Computed values

rock-salt CsF, gap: HSE06, wavelength: 589, thickness: 500
functional: an independent-particle absorption spectrum (r2SCAN, shifted to HSE06's gap)
calculated height of the onset of absorption above the band gap: 0.56 eV
spread of the onset of absorption between polarisations: 0.00 eV

monoclinic RhSbAs in #14, gap: own, wavelength: 589, thickness: 500
functional: r2SCAN meta-GGA
calculated height of the onset of absorption above the band gap: 0.14 eV
calculated Kane energy of the transition across the least direct gap: 0.17 eV
spread of the onset of absorption between polarisations: 0.25 eV
absorption coefficient at 589 nm: 38.72 per μm
limiting solar efficiency of a film 500 nm thick: 9.7 %
refractive index at 589 nm: 5.27

BiCdO3 in R3, gap: HSE06, wavelength: 589, thickness: 500
functional: an independent-particle absorption spectrum (r2SCAN, shifted to HSE06's gap)
calculated height of the onset of absorption above the band gap: 0.33 eV
spread of the onset of absorption between polarisations: 0.00 eV
absorption coefficient at 589 nm: 62.19 per μm
limiting solar efficiency of a film 500 nm thick: 19.4 %
refractive index at 589 nm: 3.26
birefringence at 589 nm: 0.455

TlNbWO6 in Ima2, gap: HSE06, wavelength: 589, thickness: 500
functional: an independent-particle absorption spectrum (r2SCAN, shifted to HSE06's gap)
calculated height of the onset of absorption above the band gap: 0.08 eV
spread of the onset of absorption between polarisations: 0.12 eV
absorption coefficient at 589 nm: 0.00 per μm
limiting solar efficiency of a film 500 nm thick: 0.0 %
refractive index at 589 nm: 2.28
birefringence at 589 nm: 0.147